First-principles data

1. wurtzite GaN with Mg on 25% of the cation sites and Si on 25% of the cation sites, stress-free, one quasi-random Ga24Mg12Si12N48 cell, lowest unconstrained path found for polarization reversal in 48 formula units: PBEsol (remark: not checked against measurements) activation barrier for ferroelectric switching 103.5 meV per formula unit
2. Nb-substituted orthorhombic Pca2_1 ZrO2 (Nb on 12.5% of cation sites) compensated by vacancies on 3.12% of cation sites, mechanically free, single SQS configuration Zr27Nb4O64, uniform polarization flip, spacer layers turn polar and polar layers turn into spacers: r²SCAN+rVV10 (remark: not checked against measurements) activation barrier for ferroelectric switching 42.8 meV per formula unit, ΔE between final and initial polarization states, E_final − E_initial, with dopants kept on their original sites 9.8 meV per formula unit, switched charge density along c divided by two (Ps) 56.0 μC cm⁻²
3. wurtzite GaN with 25% Zn and 25% Zr on the cation sublattice, zero stress, single Ga24Zn12Zr12N48 SQS, homogeneous polarization switching via the nonpolar h-BN-like phase: PBEsol (remark: not checked against measurements) activation barrier for ferroelectric switching 175.3 meV per formula unit, ΔE between final and initial polarization states, E_final − E_initial, with dopants kept on their original sites -2.5 meV per formula unit, switched charge density along c divided by two (Ps) 111.7 μC cm⁻²
4. Hf0.5Zr0.5O2 (polar orthorhombic Pca2₁) doped with In on 12.5% of the cation sublattice and charge-balanced by vacancies on 3.12% of O sites, unstressed, one Hf14Zr14In4O62 SQS, +P to −P along the lowest unconstrained path located, 32 f.u. switched: LDA (remark: not checked against measurements) activation barrier for ferroelectric switching 19.5 meV per formula unit
5. polar o-Hf0.5Zr0.5O2 co-doped with cation-site Ta (3.12%) and anion-site N (1.56%), fully relaxed, one Zr16Hf15TaO63N SQS, uniform shift-across (SA) switching path through Pbcm, O passing through the cation planes: PBEsol (remark: not checked against measurements) activation barrier for ferroelectric switching 146.9 meV per formula unit, ΔE between final and initial polarization states, E_final − E_initial, with dopants kept on their original sites 3.7 meV per formula unit, switched charge density along c divided by two (Ps) 66.9 μC cm⁻²
6. wurtzite-type AlN with scandium substituted on 41.7% of the cation sites, (0001)-oriented film at -2% biaxial strain, single Al28Sc20N48 special quasirandom structure, lowest unconstrained polarization-switching path found for 48 formula units: LDA (remark: not checked against measurements) activation barrier for ferroelectric switching 61.7 meV per formula unit
7. Y,Ta-codoped polar orthorhombic ZrO2 (Pca2₁) with 6.25% Y and 6.25% Ta on the cation sites, (001)-oriented film at 0% biaxial strain, single Zr28Y2Ta2O64 special quasirandom structure, lowest unconstrained polarization-switching path found for 32 formula units: r2SCAN (remark: not checked against measurements; its saddle is one of uniform reversal) activation barrier for ferroelectric switching 31.1 meV per formula unit
8. polar orthorhombic (Pca21) ZrO2 with Y on 6.25% of the cation sites and compensating vacancies on 1.56% of the O sites, (111) film at -2% biaxial strain, one quasi-random Zr30Y2O63 cell, uniform polarization reversal with oxygen crossing the cation planes, through Pbcm: r²SCAN+rVV10 (remark: not checked against measurements) activation barrier for ferroelectric switching 119.4 meV per formula unit, ΔE between final and initial polarization states, E_final − E_initial, with dopants kept on their original sites 7.3 meV per formula unit, switched charge density along c divided by two (Ps) 65.7 μC cm⁻², projection of the spontaneous electric polarisation onto the film normal 39.2 μC cm⁻²
9. wurtzite GaN with In on 33.3% of the cation sites, (0001) film at -1% biaxial strain, one quasi-random Ga32In16N48 cell, uniform polarization reversal through the layered hexagonal structure: HSE06 on r²SCAN+rVV10 geometries (remark: not checked against measurements) activation barrier for ferroelectric switching 563.3 meV per formula unit
10. wz-AlN:La (16.7 at.% of cations) with La in unbroken [0001] columns, free of stress, Al40La8N48 per cell, coherent 180° polarization switching through the hexagonal layered form: PBEsol (remark: not checked against measurements) activation barrier for ferroelectric switching 293.6 meV per formula unit, ΔE between final and initial polarization states, E_final − E_initial, with dopants kept on their original sites -0.2 meV per formula unit, switched charge density along c divided by two (Ps) 120.0 μC cm⁻²
11. wurtzite AlN with 12.5% Ca and 12.5% Hf on the cation sublattice, unstressed, one Al36Ca6Hf6N48 SQS, +P to −P along the lowest unconstrained path located, 48 f.u. switched: LDA (remark: not checked against measurements) activation barrier for ferroelectric switching 59.5 meV per formula unit
12. Hf0.5Zr0.5O2 (polar orthorhombic Pca2₁) doped with Sr on 6.25% of the cation sublattice and charge-balanced by vacancies on 3.12% of O sites, mechanically free, single SQS configuration Hf15Zr15Sr2O62, uniform polarization flip, spacer layers turn polar and polar layers turn into spacers: r²SCAN+rVV10 (remark: not checked against measurements) activation barrier for ferroelectric switching 57.1 meV per formula unit, ΔE between final and initial polarization states, E_final − E_initial, with dopants kept on their original sites 54.0 meV per formula unit, switched charge density along c divided by two (Ps) 42.5 μC cm⁻²